First-principles data

Mg substituting for Ga paired with O substituting for N at the 180° domain wall on (10-10) in wurtzite GaN, IDB*, zigzag orientation, q = 0, defect components at r_1 = (0.333, 0.667, 0) and r_2 = (-0.333, 0.333, 0) (non-polar parent cell), wall cross-section 99 Å² per defect by r2SCAN+rVV10 => distance from Mg to its nearest bonded neighbour at the lowest-energy domain-wall site 1.99 angstrom, q_Bader(Mg) at the most stable domain-wall site 1.70 e, distance from O to its nearest bonded neighbour at the lowest-energy domain-wall site 1.94 angstrom, q_Bader(O) at the most stable domain-wall site -1.43 e, distance from Mg to its nearest bonded neighbor in the preferred domain 2.01 angstrom, Mg Bader charge in the more stable domain 1.70 e